[r2SCAN meta-GGA] Rh4GeAs3 (Pm): magnetization M = 0.00 μB/atom
[r2SCAN meta-GGA] L12 Pd3Sn (Pm-3m): magnetization M = 0.00 μB/atom
[r2SCAN meta-GGA] HfCoSn (P-62m): magnetization M = 0.00 μB/atom
[r2SCAN+rVV10] Hg2CdTe2S (I-4m2): magnetization M = 0.00 μB/atom
[r2SCAN+D4] HgP4 (P-3m1): magnetization M = 0.00 μB/atom
[HSE06 hybrid DFT] Sr3Ga4O9 (Cmm2): magnetization M = 0.00 μB/atom
[r2SCAN+U] Mn7(PO4)6 (P-1) (remark: the magnetic order is undecided): magnetization M = 0.57 μB/atom
[r2SCAN+rVV10] Sc5Si2Sb2 (Cmce): magnetization M = 0.00 μB/atom
[r2SCAN meta-GGA] nickeline (NiAs) (P63/mmc): magnetization M = 0.00 μB/atom
[r2SCAN meta-GGA] PtSO4 (C2/c): magnetization M = 0.00 μB/atom
[r2SCAN meta-GGA] AgHg2GaTe4 (I-42m): magnetization M = 0.00 μB/atom
[r2SCAN meta-GGA] BaHf(PO4)2 (C2/m): magnetization M = 0.00 μB/atom
[r2SCAN meta-GGA] Cd2GeS4 (I-4): magnetization M = 0.00 μB/atom
[r2SCAN meta-GGA] Li8SiO6 (P63cm): magnetization M = 0.00 μB/atom
[r2SCAN+rVV10] InAl2As3 (Cc): magnetization M = 0.00 μB/atom
[r2SCAN+rVV10] Ca4S3 (R-3m): magnetization M = 0.00 μB/atom
[r2SCAN meta-GGA] Mn2FeTaO6 (R3): magnetization M = 0.00 μB/atom
[r2SCAN+U] Fe4Ta2O9 (Cc): magnetization M = 0.00 μB/atom
[r2SCAN meta-GGA] Ni4Ir (I4/m): magnetization M = 0.76 μB/atom
[HSE06 hybrid DFT] kravtsovite (PdAg2S): magnetization M = 0.00 μB/atom
[r2SCAN meta-GGA] Fe2CrAl (F-43m): magnetization M = 0.43 μB/atom; vs experiment: Fe2CrAl (L21, Fm-3m): saturation moment per atom = 0.417 μB (4.2 K)
[r2SCANh] jeppeite (K2Ti6O13) (C2/m): magnetization M = 0.00 μB/atom
[r2SCAN meta-GGA] C14 Laves phase TiFe2 (P63/mmc): magnetization M = 1.14 μB/atom
[r2SCAN meta-GGA] Hf4RhHg (P4/mmm): magnetization M = 0.00 μB/atom
[r2SCAN meta-GGA] KPt2Ge2 (C2/c): magnetization M = 0.00 μB/atom
[r2SCAN+rVV10] Al2O3 (Pbcn): magnetization M = 0.00 μB/atom
[r2SCAN meta-GGA] TiMo4 (R-3m): magnetization M = 0.00 μB/atom
[r2SCAN+rVV10] Y3Pd2 (P4/mbm): magnetization M = 0.00 μB/atom
[r2SCAN meta-GGA] Na2CeO3 (C2/c): magnetization M = 0.00 μB/atom
[HSE06 hybrid DFT] Sc6TeO12 (R-3): magnetization M = 0.00 μB/atom
[r2SCAN meta-GGA] NdMn2Si2 (I4/mmm) (remark: 4f moments left out): magnetization M = 0.00 μB/atom; vs experiment: saturation moment per atom = 1.03 μB (ThCr2Si2 type, powder, 4.2 K, at 20 kOe, Faraday method)
[HSE06+D3] Bi2SnSe4 (R-3m): magnetization M = 0.00 μB/atom